Computed values

We ran r²SCAN on Pb₂PtNpO₆ (C2/m, No. 12) and found that its net spin moment is 0.00 μB/atom.